Simulation summary

According to a mean-field microkinetic model on rev-vdW-DF2 (worse than guessing on published processes), the CoSi2 film grown by thermal ALD from sequential Co(CO)3(NO) and SiH3Cl exposures, in that order, on Co/Si-terminated CoSi2(110) (doses: 10 Pa for 2 s then 100 Pa for 10 s, with 5 s purges) (remark: this model missed its lab check; the model has no sink for the precursor's carbon, so any that stays limits growth; saturation is unsure, as dense layers rebuild the surface; no growth of CoSi2, with solid Si3N4 favoured; that may be false, as this functional puts deposition too far uphill) has a net number of Co atoms deposited per unit area per cycle at 100 °C of 0.00 atoms/nm², a net number of Si atoms deposited per unit area per cycle at 100 °C of 0.00 atoms/nm², a net number of Co atoms deposited per unit area per cycle at 200 °C of 0.00 atoms/nm², a net number of Si atoms deposited per unit area per cycle at 200 °C of 0.00 atoms/nm², a net number of Co atoms deposited per unit area per cycle at 300 °C of 0.00 atoms/nm² and a net number of Si atoms deposited per unit area per cycle at 300 °C of 0.00 atoms/nm².